Simulation summary

the gas-phase reaction MnCp(CO)2(OH2) → MnCp(CO)(OH2) + CO / a collision-limit estimate on r2SCAN-D4//PBE0-D3(BJ) (remark: not checked against measurements; a ground state's spin is unsure) / common logarithm of an upper bound on the high-pressure-limit rate constant in s⁻¹ at 200 °C -2.6 / common logarithm of an upper bound on the high-pressure-limit rate constant in s⁻¹ at 300 °C 1.6 / common logarithm of an upper bound on the high-pressure-limit rate constant in s⁻¹ at 400 °C 4.5
the gas-phase reaction SnH3Br → SnH2Br + H / a collision-limit estimate on PBE0-D3(BJ) (remark: not checked against measurements) / common logarithm of an upper bound on the high-pressure-limit rate constant in s⁻¹ at 200 °C -15.5 / common logarithm of an upper bound on the high-pressure-limit rate constant in s⁻¹ at 300 °C -9.8 / common logarithm of an upper bound on the high-pressure-limit rate constant in s⁻¹ at 400 °C -5.8
gas-phase reaction Ti(NMe2)2(OiPr)2 → Ti(NMe2)2(OiPr) + OiPr / a collision-limit estimate on CCSD(T)//PBE0-D3(BJ) (remark: not checked against measurements) / common logarithm of an upper bound on the high-pressure-limit rate constant in s⁻¹ at 200 °C -29.1 / common logarithm of an upper bound on the high-pressure-limit rate constant in s⁻¹ at 300 °C -20.4 / common logarithm of an upper bound on the high-pressure-limit rate constant in s⁻¹ at 400 °C -14.3
the gas-phase reaction TaO(OEt)3 → TaO(OEt)2 + OEt / a collision-limit estimate on CCSD(T)//PBE0-D3(BJ) (remark: not checked against measurements) / common logarithm of an upper bound on the high-pressure-limit rate constant in s⁻¹ at 200 °C -33.7 / common logarithm of an upper bound on the high-pressure-limit rate constant in s⁻¹ at 300 °C -24.3 / common logarithm of an upper bound on the high-pressure-limit rate constant in s⁻¹ at 400 °C -17.7
gas-phase reaction MoH4 → MoH3 + H / a collision-limit estimate on ωB97M(2)//PBE0-D3(BJ) (remark: not checked against measurements) / common logarithm of an upper bound on the high-pressure-limit rate constant in s⁻¹ at 200 °C -9.6 / common logarithm of an upper bound on the high-pressure-limit rate constant in s⁻¹ at 300 °C -4.9 / common logarithm of an upper bound on the high-pressure-limit rate constant in s⁻¹ at 400 °C -1.6
the gas-phase reaction Sc(C5Me5)3 → Sc(C5Me5)2 + C5Me5 / a collision-limit estimate on PBE0-D3(BJ) (remark: not checked against measurements; at the collision or kT/h limit) / common logarithm of an upper bound on the high-pressure-limit rate constant in s⁻¹ at 300 °C 13.1 / common logarithm of an upper bound on the high-pressure-limit rate constant in s⁻¹ at 400 °C 13.1
gas-phase reaction [MoF5]2 → 2 MoF5 / a collision-limit estimate on CCSD(T)//PBE0-D3(BJ) (remark: not checked against measurements; a ground state's spin is unsure) / common logarithm of an upper bound on the high-pressure-limit rate constant in s⁻¹ at 200 °C 5.4 / common logarithm of an upper bound on the high-pressure-limit rate constant in s⁻¹ at 300 °C 7.9 / common logarithm of an upper bound on the high-pressure-limit rate constant in s⁻¹ at 400 °C 9.6
gas-phase reaction HfCl4(PH3) → HfCl4 + PH3 / a collision-limit estimate on ωB97M(2)//PBE0-D3(BJ) (remark: not checked against measurements; at the collision or kT/h limit) / common logarithm of an upper bound on the high-pressure-limit rate constant in s⁻¹ at 300 °C 13.1
gas-phase reaction AlH3(NH2Me) → AlH3 + MeNH2 / a collision-limit estimate on ωB97M(2)//PBE0-D3(BJ) (remark: not checked against measurements) / common logarithm of an upper bound on the high-pressure-limit rate constant in s⁻¹ at 200 °C 3.2 / common logarithm of an upper bound on the high-pressure-limit rate constant in s⁻¹ at 300 °C 5.6 / common logarithm of an upper bound on the high-pressure-limit rate constant in s⁻¹ at 400 °C 7.3
the gas-phase reaction TiCl(OH)3 → TiCl(OH)2 + OH / a collision-limit estimate on CCSD(T)//PBE0-D3(BJ) (remark: not checked against measurements) / common logarithm of an upper bound on the high-pressure-limit rate constant in s⁻¹ at 200 °C -29.5 / common logarithm of an upper bound on the high-pressure-limit rate constant in s⁻¹ at 300 °C -21.2 / common logarithm of an upper bound on the high-pressure-limit rate constant in s⁻¹ at 400 °C -15.3
gas-phase reaction [Ti(OEt)4]2 → 2 Ti(OEt)4 / a collision-limit estimate on PBE0-D3(BJ) (remark: not checked against measurements) / common logarithm of an upper bound on the high-pressure-limit rate constant in s⁻¹ at 200 °C 11.4
the gas-phase reaction MoI5 → MoI4 + I / a collision-limit estimate on ωB97M(2)//PBE0-D3(BJ) (remark: not checked against measurements) / common logarithm of an upper bound on the high-pressure-limit rate constant in s⁻¹ at 200 °C 7.1 / common logarithm of an upper bound on the high-pressure-limit rate constant in s⁻¹ at 300 °C 8.7 / common logarithm of an upper bound on the high-pressure-limit rate constant in s⁻¹ at 400 °C 9.8
gas-phase reaction Zn(tfac)2 → Zn(tfac) + tfac, tfac: trifluoroacetylacetonato / a collision-limit estimate on ωB97M(2)//PBE0-D3(BJ) (remark: not checked against measurements) / common logarithm of an upper bound on the high-pressure-limit rate constant in s⁻¹ at 200 °C -26.2 / common logarithm of an upper bound on the high-pressure-limit rate constant in s⁻¹ at 300 °C -17.9 / common logarithm of an upper bound on the high-pressure-limit rate constant in s⁻¹ at 400 °C -12.1
gas-phase reaction IrCl2 → IrCl + Cl / a collision-limit estimate on r2SCAN-D4//PBE0-D3(BJ) (remark: not checked against measurements; spin-orbit coupling is treated only roughly) / common logarithm of an upper bound on the high-pressure-limit rate constant in s⁻¹ at 200 °C -29.1 / common logarithm of an upper bound on the high-pressure-limit rate constant in s⁻¹ at 300 °C -21.1 / common logarithm of an upper bound on the high-pressure-limit rate constant in s⁻¹ at 400 °C -15.5
gas-phase reaction InBr3(OMe2) → InBr3 + Me2O / a collision-limit estimate on ωB97M-V//PBE0-D3(BJ) (remark: not checked against measurements) / common logarithm of an upper bound on the high-pressure-limit rate constant in s⁻¹ at 200 °C 7.5 / common logarithm of an upper bound on the high-pressure-limit rate constant in s⁻¹ at 300 °C 9.3 / common logarithm of an upper bound on the high-pressure-limit rate constant in s⁻¹ at 400 °C 10.6
gas-phase reaction Mo(CO)5(PH3) → Mo(CO)4(PH3) + CO / a collision-limit estimate on r2SCAN-D4//PBE0-D3(BJ) (remark: not checked against measurements) / common logarithm of an upper bound on the high-pressure-limit rate constant in s⁻¹ at 200 °C -1.9 / common logarithm of an upper bound on the high-pressure-limit rate constant in s⁻¹ at 300 °C 1.4 / common logarithm of an upper bound on the high-pressure-limit rate constant in s⁻¹ at 400 °C 3.8
gas-phase reaction ZnMe2(NH2Me) → ZnMe2 + MeNH2 / a collision-limit estimate on ωB97M(2)//PBE0-D3(BJ) (remark: not checked against measurements; at the collision or kT/h limit) / common logarithm of an upper bound on the high-pressure-limit rate constant in s⁻¹ at 200 °C 13.0
gas-phase reaction Mo(PhEt)(CO)3 → Mo(CO)3 + PhEt, PhEt: ethylbenzene / a collision-limit estimate on ωB97M-V//PBE0-D3(BJ) (remark: not checked against measurements) / common logarithm of an upper bound on the high-pressure-limit rate constant in s⁻¹ at 200 °C -10.2 / common logarithm of an upper bound on the high-pressure-limit rate constant in s⁻¹ at 300 °C -5.0 / common logarithm of an upper bound on the high-pressure-limit rate constant in s⁻¹ at 400 °C -1.3
gas-phase reaction TeF → Te + F / a collision-limit estimate on PBE0-D3(BJ) (remark: not checked against measurements; spin-orbit coupling is treated only roughly) / common logarithm of an upper bound on the high-pressure-limit rate constant in s⁻¹ at 200 °C -22.2 / common logarithm of an upper bound on the high-pressure-limit rate constant in s⁻¹ at 300 °C -15.7 / common logarithm of an upper bound on the high-pressure-limit rate constant in s⁻¹ at 400 °C -11.1
gas-phase reaction WOF4 → WOF3 + F / a collision-limit estimate on ωB97M(2)//PBE0-D3(BJ) (remark: not checked against measurements) / common logarithm of an upper bound on the high-pressure-limit rate constant in s⁻¹ at 200 °C -40.7 / common logarithm of an upper bound on the high-pressure-limit rate constant in s⁻¹ at 300 °C -30.4 / common logarithm of an upper bound on the high-pressure-limit rate constant in s⁻¹ at 400 °C -23.2
gas-phase reaction TaF5(CO) → TaF5 + CO / a collision-limit estimate on r2SCAN-D4//PBE0-D3(BJ) (remark: not checked against measurements; at the collision or kT/h limit) / common logarithm of an upper bound on the high-pressure-limit rate constant in s⁻¹ at 200 °C 13.0
gas-phase reaction CuF → Cu + F / a collision-limit estimate on PBE0-D3(BJ) (remark: not checked against measurements) / common logarithm of an upper bound on the high-pressure-limit rate constant in s⁻¹ at 200 °C -27.6 / common logarithm of an upper bound on the high-pressure-limit rate constant in s⁻¹ at 300 °C -20.1 / common logarithm of an upper bound on the high-pressure-limit rate constant in s⁻¹ at 400 °C -14.9
gas-phase reaction Mg(OEt)2 → Mg(OEt) + OEt / a collision-limit estimate on CCSD(T)//PBE0-D3(BJ) (remark: not checked against measurements) / common logarithm of an upper bound on the high-pressure-limit rate constant in s⁻¹ at 200 °C -25.3 / common logarithm of an upper bound on the high-pressure-limit rate constant in s⁻¹ at 300 °C -17.6 / common logarithm of an upper bound on the high-pressure-limit rate constant in s⁻¹ at 400 °C -12.1
gas-phase reaction SnCl4(py) → SnCl4 + pyridine, py: pyridine / a collision-limit estimate on r2SCAN-D4//PBE0-D3(BJ) (remark: not checked against measurements) / common logarithm of an upper bound on the high-pressure-limit rate constant in s⁻¹ at 200 °C 10.5 / common logarithm of an upper bound on the high-pressure-limit rate constant in s⁻¹ at 300 °C 11.8 / common logarithm of an upper bound on the high-pressure-limit rate constant in s⁻¹ at 400 °C 12.7